Simulation summary

At the r²SCAN level, the (100) surface of Sr4BiTe2Br (I4/mmm) (9.9 Å film) shows a surface energy σ of 0.35 J m⁻².